DFT results

crystal & method & remark & thermochemical threshold at 0 K [eV] \\
\hline
gas-phase dissociative electron attachment e⁻ + Ta(O)H(OiPr)2 → Ta(O)H(OiPr) + OiPr⁻ & PBE0-D3(BJ)//ωB97X-D3(BJ) & not checked against measurements & 3.65 \\